ordered ScSbSe2Te0.75S0.25, two-dimensional structure by DFT-LDA (remark: doubtful: it includes the strain energy of another functional's geometry) → energy of mixing from ScSbSe2Te and ScSbSe2S as such sheets -2.257 meV/atom